Computed values

Crystal; Space group; Method; Remark; ΔH_mix relative to Ga₂PAs (P3m1) and Al₂PAs (P3m1) [meV per atom]
monoclinic AlGaPAs; Cm; r2SCANh; doubtful: it includes the strain energy of another functional's geometry; 6.208